First-principles data

| crystal | space group | system | functional | result | measured |
|---|---|---|---|---|---|
| BiLa₃O₁₂Pb₂Sn₂ | R3, No. 146 | - | MACE-MPA-0+D3(BJ) (machine-learned potential) | elastic tensor component C44 30.68 GPa; maximum zone-centre phonon frequency ω_max of the modelled cell 555.6 cm⁻¹; Poisson's ratio (Voigt–Reuss–Hill average) 0.331; polycrystalline longitudinal sound velocity 3.785 km s⁻¹; transverse elastic wave velocity in the polycrystal 1.903 km s⁻¹; Debye characteristic temperature from elastic data 252.2 K | - |
| BIn₃N₄ | P-43m, No. 215 | Be at the B position, sublattice concentration 1/8 | PET-OMat-S+D3(BJ) (machine-learned potential) | substitutional energy 0.25 eV | - |
| HgSe | Cm, No. 8 | - | HSE | theoretical band-gap energy 0.00 eV | HgSe (F-43m): band gap 0.0 eV (zero-gap material) |
| PbSe₂Sn | P4/nmm, No. 129 | (101) face, film thickness 8.0 Å | HSE | theoretical band-gap energy 1.30 eV | - |